First-principles data

Crystal & Symmetry & Method & Unit-cell edge length a [Å] & Lattice parameter b [Å] & Cell parameter along the c axis [Å] & Density ρ [g/cm^3] & Mean nearest-neighbor separation [Å] & β (conventional cell) [deg] \\
\hline
Ge6 Se1 Te5 & Cm & r2SCAN & 7.739 & 4.150 & 20.41 & 5.846 & 2.760 & 92.80 \\